Calculated properties

We ran PBEsol on HSE06 geometries on C on O's site in MgO [Fm-3m] (charge 0, spin 1, about D3d symmetry, nucleus: Mg with 5 O at 2.04 to 2.14 Å and 1 C at 2.18 Å, 2.18 Å from the atom with the most spin, mean of 6 alike) and found that its C_Q(²⁵Mg) is -4.88 MHz and its Voronoi spin population of the atom is 0.042 electrons.